r²SCAN predicts that cubic K$_3$AgMo$_4$O$_{12}$ (space group Im$\bar{3}$m) has a ΔH$_f$ of -2.07 eV/atom.